Calculated properties

Sb2Se (space group P-3m1, trigonal); optB86b-vdW; crystal density 6.19 g/cm3; decomposition energy ΔE_d (compound minus competing phases) 6 meV/atom; DOS(E_F) 0.06 per eV per atom
AgPSe (space group Pnma, orthorhombic); r2SCAN+rVV10; crystal density 5.39 g/cm3; decomposition energy ΔE_d (compound minus competing phases) 62 meV/atom; cohesive energy E_c 3.20 eV/atom; DOS(E_F) 0.14 per eV per atom
elpasolite K2LiAlF6; r2SCAN+rVV10; crystal density 3.20 g/cm3; decomposition energy ΔE_d (compound minus competing phases) -40 meV/atom; cohesive energy E_c 4.78 eV/atom [observed: K2LiAlF6 (high-temperature form, P3m1): density 2.998 g/cm³ (single crystal, X-ray density, X-ray diffraction)]
CsVTeO6 (space group Imma, orthorhombic); DFT-r2SCAN; crystal density 5.36 g/cm3; decomposition energy ΔE_d (compound minus competing phases) 33 meV/atom; cohesive energy E_c 4.60 eV/atom
ScNiSn (space group Pnma, orthorhombic); DFT-r2SCAN; crystal density 6.84 g/cm3; decomposition energy ΔE_d (compound minus competing phases) -2 meV/atom; cohesive energy E_c 4.63 eV/atom; DOS(E_F) 0.45 per eV per atom
MnZn8 (space group I4/mmm, tetragonal); DFT-r2SCAN; crystal density 7.58 g/cm3; decomposition energy ΔE_d (compound minus competing phases) 24 meV/atom; cohesive energy E_c 1.69 eV/atom; DOS(E_F) 0.29 per eV per atom
Ba2Cd6Ge3 (space group P-62m, hexagonal); DFT-r2SCAN; crystal density 6.84 g/cm3; decomposition energy ΔE_d (compound minus competing phases) 15 meV/atom; cohesive energy E_c 2.39 eV/atom; DOS(E_F) 0.27 per eV per atom
NaBaNb2O6 (space group P4/mmm, tetragonal); DFT-r2SCAN; crystal density 5.61 g/cm3; decomposition energy ΔE_d (compound minus competing phases) 0 meV/atom; cohesive energy E_c 6.23 eV/atom; DOS(E_F) 0.18 per eV per atom
La2Pd15Ag2 (space group R-3m, rhombohedral); DFT-r2SCAN; crystal density 10.53 g/cm3; decomposition energy ΔE_d (compound minus competing phases) 15 meV/atom; cohesive energy E_c 4.33 eV/atom; DOS(E_F) 0.99 per eV per atom
Sc2OsZn (space group P4/mmm, tetragonal); DFT-r2SCAN; crystal density 8.16 g/cm3; decomposition energy ΔE_d (compound minus competing phases) -28 meV/atom; cohesive energy E_c 4.89 eV/atom; DOS(E_F) 0.51 per eV per atom
Cs2Re2S5 (space group R-3c, rhombohedral); r2SCAN+rVV10; crystal density 5.14 g/cm3; decomposition energy ΔE_d (compound minus competing phases) 16 meV/atom; cohesive energy E_c 4.61 eV/atom
TiO (space group Fm-3m); DFT-PBEsol; crystal density 5.63 g/cm3; decomposition energy ΔE_d (compound minus competing phases) 265 meV/atom; DOS(E_F) 0.58 per eV per atom [observed: density 4.93 g/cm³ (NaCl structure, about 16% of lattice sites vacant)]
MnCoGa (space group P3m1); DFT-r2SCAN; crystal density 8.24 g/cm3; decomposition energy ΔE_d (compound minus competing phases) 67 meV/atom; cohesive energy E_c 3.79 eV/atom; DOS(E_F) 0.48 per eV per atom
delta-tantalum nitride; DFT-r2SCAN; crystal density 15.24 g/cm3; decomposition energy ΔE_d (compound minus competing phases) 395 meV/atom; cohesive energy E_c 7.30 eV/atom; DOS(E_F) 0.36 per eV per atom [observed: density 15.6 g/cm³ (δ, fcc); TaN (hexagonal, P-62m): cohesive energy 7.8 eV per atom (atomization enthalpy at 298 K, thermochemical cycle)]
Sr2PdO3 (space group Immm, orthorhombic); DFT-r2SCAN; crystal density 6.05 g/cm3; decomposition energy ΔE_d (compound minus competing phases) -39 meV/atom; cohesive energy E_c 4.98 eV/atom [observed: density 6.06 g/cm³ (X-ray density, X-ray powder diffraction)]
Fe7Ni2 (space group P-3m1); DFT-r2SCAN; crystal density 8.10 g/cm3; decomposition energy ΔE_d (compound minus competing phases) 23 meV/atom; cohesive energy E_c 4.70 eV/atom; DOS(E_F) 0.57 per eV per atom
Bi2O2(C4O4) (space group P-1, triclinic), no spin; rev-vdW-DF2; crystal density 5.96 g/cm3
Fe9Co7 (space group Pm-3m, cubic); DFT-r2SCAN; crystal density 8.35 g/cm3; decomposition energy ΔE_d (compound minus competing phases) -5 meV/atom; cohesive energy E_c 4.89 eV/atom; DOS(E_F) 0.21 per eV per atom
Ca4Te3S (space group P-4m2, tetragonal); r2SCAN+rVV10; crystal density 3.28 g/cm3; decomposition energy ΔE_d (compound minus competing phases) 300 meV/atom; cohesive energy E_c 4.20 eV/atom
ZnFe2Sb2O8(OH)2 (space group P21/c); r2SCAN+U; crystal density 4.75 g/cm3; decomposition energy ΔE_d (compound minus competing phases) 174 meV/atom
ScTi2N3 (space group P-3m1, trigonal); DFT-r2SCAN; crystal density 5.05 g/cm3; decomposition energy ΔE_d (compound minus competing phases) 0 meV/atom; cohesive energy E_c 6.65 eV/atom; DOS(E_F) 0.33 per eV per atom
Rb3BiO4 (space group R3c, rhombohedral); DFT-r2SCAN; crystal density 4.97 g/cm3; decomposition energy ΔE_d (compound minus competing phases) 44 meV/atom; cohesive energy E_c 3.34 eV/atom
NaLaNb4O12 (space group I4/mmm, tetragonal); r2SCAN+rVV10; crystal density 4.96 g/cm3; decomposition energy ΔE_d (compound minus competing phases) 42 meV/atom; cohesive energy E_c 6.74 eV/atom
Sc3Ni2Ga9 (space group Immm); DFT-r2SCAN; crystal density 6.54 g/cm3; decomposition energy ΔE_d (compound minus competing phases) 29 meV/atom; cohesive energy E_c 3.89 eV/atom; DOS(E_F) 0.34 per eV per atom